When BaInLiSb2 (I-4m2, tetragonal) is calculated with r2SCAN, the me* is 0.23 mₑ. When InAl4GaN6 (Cm) is calculated with PBEsol, the me* is 0.26 mₑ.